Within DD-PBE0 on HSE06 geometries, Sc on Al's site next to a vacancy of Al in wurtzite AlN in P63mc (charge -1, spin 1, about Cs symmetry, nucleus: N with 4 Al at 1.89 to 1.90 Å, 2.91 Å from the atom with the most spin, mean of 2 alike) is found to have a ¹⁴N isotropic hyperfine coupling constant of 1.75 MHz, an axial part b of the ¹⁴N hyperfine interaction (A∥ = a<sub>iso</sub> + 2b) of 0.92 MHz, a ¹⁴N quadrupole coupling constant e²qQ/h of -0.04 MHz and a net spin within the atom's Voronoi cell of 0.031 electrons. N on the O site next to Sr on the Hf site (NO–SrHf) in hafnium zirconate in Pc (polar orthorhombic phase, Hf and Zr in alternate (001) planes, charge +2, spin 1/2, on the O site with 2 Hf and 1 Zr at a mean 2.11 Å, about C1 symmetry, nucleus: N with 2 O at 1.32 to 1.35 Å, 1 Zr at 2.23 Å, 1 Sr at 2.53 Å and 1 Hf at 2.65 Å, part of the defect and with the most spin) was studied in DD-PBE0 on HSE06 geometries, where its ¹⁴N isotropic hyperfine coupling constant equals 32.4 MHz, its axial part b of the ¹⁴N hyperfine interaction (A∥ = a<sub>iso</sub> + 2b) equals 34.6 MHz, its ¹⁴N quadrupole coupling constant e²qQ/h equals 4.83 MHz and its net spin within the atom's Voronoi cell equals 0.561 electrons. O on the N site next to a N vacancy defect (ON–VN) in hexagonal gallium(III) nitride (charge +1, spin 1/2, about Cs symmetry, nucleus: N with 4 Ga at 1.94 Å, 4.83 Å from the atom with the most spin, mean of 2 alike) was studied in PBEsol on HSE06 geometries, where its ¹⁴N isotropic hyperfine coupling constant equals 15.2 MHz, its axial part b of the ¹⁴N hyperfine interaction (A∥ = a<sub>iso</sub> + 2b) equals 1.74 MHz, its ¹⁴N quadrupole coupling constant e²qQ/h equals 0.38 MHz and its net spin within the atom's Voronoi cell equals 0.039 electrons. Within PBEsol on HSE06 geometries, Hf on Si's site next to interstitial O in beta-Si3N4 in P63/m (charge -1, spin 1/2, about C1 symmetry, nucleus: N with 3 Si at 1.71 to 1.72 Å, 4.31 Å from the atom with the most spin) (remark: this charge is never the stable one) is found to have a ¹⁴N isotropic hyperfine coupling constant of 1.87 MHz, an axial part b of the ¹⁴N hyperfine interaction (A∥ = a<sub>iso</sub> + 2b) of 1.22 MHz, a ¹⁴N quadrupole coupling constant e²qQ/h of -2.10 MHz and a net spin within the atom's Voronoi cell of 0.021 electrons. Within DFT-HSE06, N on the O site next to Zn on the Sn site (NO–ZnSn) in cassiterite (stannic oxide) (charge +2, spin 1/2, about C1 symmetry, nucleus: N with 2 O at 1.35 to 1.36 Å and 1 Zn at 2.17 Å, part of the defect and with the most spin) is found to have a ¹⁴N isotropic hyperfine coupling constant of 38.9 MHz, an axial part b of the ¹⁴N hyperfine interaction (A∥ = a<sub>iso</sub> + 2b) of 39.2 MHz, a ¹⁴N quadrupole coupling constant e²qQ/h of 5.06 MHz, an EFG asymmetry (V<sub>xx</sub> − V<sub>yy</sub>)/V<sub>zz</sub> of 0.36, a net spin within the atom's Voronoi cell of 0.622 electrons and a s-orbital spin population in the atom's PAW sphere of 0.021 electrons. Within PBEsol on HSE06 geometries, Mg on B's site next to interstitial H in BN in F-43m (charge +1, spin 1/2, about Cs symmetry, nucleus: N with 3 B at 1.52 Å and 1 Mg at 1.86 Å, with the most spin) (remark: probably depends on the cell's size) is found to have a ¹⁴N isotropic hyperfine coupling constant of 5.56 MHz, an axial part b of the ¹⁴N hyperfine interaction (A∥ = a<sub>iso</sub> + 2b) of 10.6 MHz and a net spin within the atom's Voronoi cell of 0.188 electrons. N on O's site next to N on O's site in cubic Y2O3 in Ia-3 (charge +2, spin 1, about C2 symmetry, nucleus: N with 1 N at 1.27 Å and 3 Y at 2.36 to 2.58 Å, part of the defect and with the most spin, mean of 2 alike) was studied in PBEsol on HSE06 geometries, where its ¹⁴N isotropic hyperfine coupling constant equals 5.28 MHz, its axial part b of the ¹⁴N hyperfine interaction (A∥ = a<sub>iso</sub> + 2b) equals -9.92 MHz, its ¹⁴N quadrupole coupling constant e²qQ/h equals 0.71 MHz and its net spin within the atom's Voronoi cell equals 0.812 electrons. Within r2SCAN on HSE06 geometries, B on Si's site next to N on O's site in Si2N2O in Cmc21 (charge 0, spin 1, about C1 symmetry, nucleus: N with 3 Si at 1.71 to 1.73 Å, 2.79 Å from the atom with the most spin) (remark: in a test radical the isotropic part was over 25% off the all-electron value) is found to have a ¹⁴N isotropic hyperfine coupling constant of 3.18 MHz and an axial part b of the ¹⁴N hyperfine interaction (A∥ = a<sub>iso</sub> + 2b) of 1.33 MHz.